Computed values

r²SCAN predicts that BaLaCoGa6 in F-43m has a magnetic moment of 0.1 Bohr magnetons per atom.
r²SCAN predicts that a CeLu2MgN4(100) slab in Cmmm has an E_surf of 1.0 J m-2.
r2SCAN+DMFT at 600 K with a fixed double counting, paramagnetic gives TiCo3 in I4/mmm (double counting: fixed, bands: r2scan, kelvin: 600) an energy gap from paramagnetic DMFT of 0.0 eV and a largest screened local moment along one axis from paramagnetic DMFT of 0.40 Bohr magnetons.
HSE gives RbBC7 in P-6m2 a calculated band gap Eg of 0.6 eV.
G0W0@HSE06 with spin-orbit coupling predicts that PbTiSe3 in Pnma (start: HSE06) has a calculated band gap Eg of 0.8 eV.
HSE predicts that KBi2ScHfOs2O12 in R3 has a magnetic moment of 0.0 Bohr magnetons per atom.
GGA-PBEsol predicts that Ni3PdH in Pm-3m has a modulus of rigidity (G) of 81 GPa and a Young's modulus of 215 GPa.
r2SCAN+rVV10 predicts that NiCoSnS4 in P4/nmm (remark: the magnetic order is undecided) has a magnetic moment of 0.0 Bohr magnetons per atom.
r2SCAN+U predicts that YMnO2(BO3) in Pnna has a ΔHf of -2.8 eV/atom.
r²SCAN predicts that a HfTaN3(121) slab in Pnma has an ionisation energy of 5.9 eV.
r²SCAN gives TcMn2Os in Pmm2 (no spin) a calculated band gap Eg of 0.0 eV.
r²SCAN predicts that Ca9La3Ni3Ti5TaN18 in Fmm2 has a density of 4.68 g/cm3, a formation energy ΔEcp relative to the most competing phases of 60 meV per atom, an atomisation energy per atom of 5.52 eV/atom and a density of states at the Fermi level of 0.10 per eV per atom.